When oxygen on W(110), after 30 L of O2 at 200 K is calculated with kinetic Monte Carlo on the mean of r²SCAN and BEEF-vdW, the oxygen surface coverage is 0.97 ML.

We ran kinetic Monte Carlo on r²SCAN (VASP) on oxygen on Rh(111), after 1000 L of O2 at 250 K and found that its oxygen surface coverage is 0.49 ML.

When oxygen on a monolayer of Mo on W(110), after 30 L of O2 at 200 K is calculated with kinetic Monte Carlo on r²SCAN (VASP), the oxygen surface coverage is 0.60 ML.

We ran kinetic Monte Carlo on the mean of r²SCAN and BEEF-vdW on the O adlayer formed by exposing a monolayer of Pt on Ir(111) to 100 langmuir of O2 at 300 K and found that its oxygen surface coverage is 0.00 ML.

We ran kinetic Monte Carlo on the mean of r²SCAN and BEEF-vdW on O/Ru(0001) (ε = +2%, 30 L O2 dosed at 200 K) and found that its oxygen surface coverage is 0.79 ML.

We ran kinetic Monte Carlo on PET-MAD (a learned potential) on O_ads on Pd(111) (O2 dose 1 L, dosing temperature 700 K) and found that its oxygen surface coverage is 0.23 ML.

We ran kinetic Monte Carlo on r²SCAN (VASP, hop ceiling: 5, runs: 32) on O_ads on Mo(110) (O2 dose 99 L, dosing temperature 450 K) and found that its oxygen surface coverage is 0.76 ML.

We ran kinetic Monte Carlo on the mean of r²SCAN and BEEF-vdW on the O adlayer formed by exposing a monolayer of Rh on Ru(0001) to 1000 langmuir of O2 at 250 K (remark: a bulk oxide is more stable) and found that its oxygen surface coverage is 0.40 ML.

When O_ads on V(110) (O2 dose 100 L, dosing temperature 350 K) is calculated with kinetic Monte Carlo on PET-MAD (a learned potential), the oxygen surface coverage is 0.96 ML.

We ran kinetic Monte Carlo on BEEF-vdW (VASP) on O_ads on Nb(110) (O2 dose 100 L, dosing temperature 350 K) and found that its oxygen surface coverage is 1 ML.

When oxygen on Ni(111), after 3 L of O2 at 300 K is calculated with kinetic Monte Carlo on BEEF-vdW (VASP), the oxygen surface coverage is 0.17 ML.

We ran kinetic Monte Carlo on the mean of r²SCAN and BEEF-vdW on oxygen on Pt(111), after 30 L of O2 at 200 K (remark: a saddle wasn't confirmed) and found that its oxygen surface coverage is 0.01 ML.

We ran kinetic Monte Carlo on r²SCAN (VASP) on oxygen on Co(0001), after 300 L of O2 at 200 K and found that its oxygen surface coverage is 0.37 ML.

We ran kinetic Monte Carlo on BEEF-vdW (VASP) on the O adlayer formed by exposing a monolayer of Rh on Pt(111) to 300 langmuir of O2 at 600 K and found that its oxygen surface coverage is 0.77 ML.

When the O adlayer formed by exposing a monolayer of Ru on Pt(111) to 300 langmuir of O2 at 600 K is calculated with kinetic Monte Carlo on the mean of r²SCAN and BEEF-vdW, the oxygen surface coverage is 0.85 ML.

When O_ads on Ti(0001) (O2 dose 870 L, dosing temperature 250 K) is calculated with kinetic Monte Carlo on r²SCAN (VASP), the oxygen surface coverage is 1 ML.

When the O adlayer formed by exposing a monolayer of Pd on Ru(0001) to 1 langmuir of O2 at 700 K is calculated with kinetic Monte Carlo on r²SCAN (VASP), the oxygen surface coverage is 0.00 ML.

We ran kinetic Monte Carlo on the mean of r²SCAN and BEEF-vdW on the O adlayer formed by exposing a monolayer of Ru on Re(0001) to 1000 langmuir of O2 at 250 K (remark: a saddle wasn't confirmed) and found that its oxygen surface coverage is 0.73 ML.

We ran kinetic Monte Carlo on BEEF-vdW (Quantum ESPRESSO, hop ceiling: 0.01, runs: 64) on oxygen on Os(0001), after 100 L of O2 at 300 K and found that its oxygen surface coverage is 0.66 ML.

When O_ads on Ta(110) (O2 dose 30 L, dosing temperature 400 K) is calculated with kinetic Monte Carlo on the mean of r²SCAN and BEEF-vdW (remark: a saddle wasn't confirmed), the oxygen surface coverage is 0.76 ML.

We ran kinetic Monte Carlo on r²SCAN (our DFT code, runs: 64) on oxygen on a monolayer of Rh on Ir(111), after 35 L of O2 at 450 K and found that its oxygen surface coverage is 0.41 ML.

We ran kinetic Monte Carlo on BEEF-vdW (VASP) on O_ads on Re(0001) (O2 dose 3 L, dosing temperature 200 K) and found that its oxygen surface coverage is 0.63 ML.

We ran kinetic Monte Carlo on r²SCAN (VASP) on oxygen on Zr(0001), after 1000 L of O2 at 300 K and found that its oxygen surface coverage is 1 ML.